Calculated properties

Al(C2H5)2Cp adsorbed on Al/Cu-terminated η2-CuAl(001) (axes b < c < a); rev-vdW-DF2 (remark: an adsorbate's ring lies on the surface, and has nearly left its metal); closest Al(ads)–Cu(surf) contact 2.42 Å; shortest Al_ads–Al_surf distance 2.77 Å; closest C(ads)–Al(surf) contact 2.08 Å; longest aluminum-carbon bond length in the adsorbate 2.29 Å; d_max(C-C) within the adsorbate 1.57 Å